DFT-r2SCAN run on Mn2Au [I4/mmm] finished: magnetic moment = 0.00 μB per atom